r2SCAN+rVV10 run on ThPbI6 [P-31c], I-site Te, 1/24 substitution finished: total spin magnetic moment of the cell = 1 μ_B, highest spin magnetic moment among all atomic sites = 0.570 μ_B
AM05 run on In2Al3PAs4 [R3m], neutral As vacancy (next to 4 In), 40-atom cell (remark: doubtful: the moment doesn't fit the electron count, so bands are partly filled on this k-mesh) finished: total spin magnetic moment of the cell = 0.551 μ_B, highest spin magnetic moment among all atomic sites = 0.125 μ_B
r2SCAN+rVV10 run on BaLa2S4 [I-42d], K substituting for Ba, 1 in 4 (remark: doubtful) finished: total spin magnetic moment of the cell = 0.927 μ_B
r2SCAN run on La4Ti3O12 [R-3], Ti-site Fe (site 2 of 2), 1/6 substitution finished: total spin magnetic moment of the cell = 4 μ_B, highest spin magnetic moment among all atomic sites = 3.312 μ_B